First-principles data

* HfF adsorbate on the Hf/N-terminated HfN(100) facet: rev-vdW-DF2 (remark: this method missed its lab check; the program warned about an electronic state) formation energy referenced to solid Hf and gas-phase HF and H2 -0.71 eV